[CAM-B3LYP] monoclinic Al₃In₂As₂Sb₃ (space group #8) (remark: doubtful: it includes the strain energy of another functional's geometry): ΔE_mix vs. Cm In₅As₂Sb₃ and Cm Al₅As₂Sb₃ = 22.84 meV/atom
[CAM-B3LYP] monoclinic Al₄InAs₂Sb₃ (space group #8) (remark: doubtful: it includes the strain energy of another functional's geometry): ΔE_mix vs. Cm In₅As₂Sb₃ and Cm Al₅As₂Sb₃ = -1.291 meV/atom